Calculated properties

AlCp adsorbed on Al/Sc-terminated Al3Sc(111) / rev-vdW-DF2 / change in zero-point energy upon adsorption: 0.03 eV / total net Bader charge summed over the adsorbate atoms: 0.03 e / ΔΦ$_{ads}$ at an area of 1.16 nm² per adsorbate: -0.46 eV / highest harmonic wavenumber of the adsorbate: 3152 cm^-1
adsorbed HCOOH on Ir(111) / rev-vdW-DF2 / change in zero-point energy upon adsorption: 0.01 eV / total net Bader charge summed over the adsorbate atoms: 0.02 e / ΔΦ$_{ads}$ at an area of 1.03 nm² per adsorbate: -0.77 eV / highest harmonic wavenumber of the adsorbate: 3016 cm^-1
adsorbed H$_2$ on Co(0001) / rev-vdW-DF2 / change in zero-point energy upon adsorption: 0.08 eV / total net Bader charge summed over the adsorbate atoms: -0.07 e / ΔΦ$_{ads}$ at an area of 0.85 nm² per adsorbate: -0.25 eV / highest harmonic wavenumber of the adsorbate: 2430 cm^-1
Hf bearing 4 N(CH$_3$)$_2$ ligands, adsorbed on the mixed Hf–N-terminated (100) facet of HfN / rev-vdW-DF2 (remark: the program warned about an electronic state) / change in zero-point energy upon adsorption: 0.09 eV / total net Bader charge summed over the adsorbate atoms: -0.62 e / ΔΦ$_{ads}$ at an area of 1.54 nm² per adsorbate: -0.31 eV / highest harmonic wavenumber of the adsorbate: 3051 cm^-1